Computed values

| compound | space group | system | functional | result |
|---|---|---|---|---|
| monoclinic Cd5Hg2STe6 | Cm | biaxially strained by +2.4% in the (001) plane, cell otherwise fixed | DFT-HSE06 | calculated band gap 0.87 eV |
| tetragonal FePt3Pd12 | P4/mmm | - | EAM (force field) | bulk modulus 220 GPa |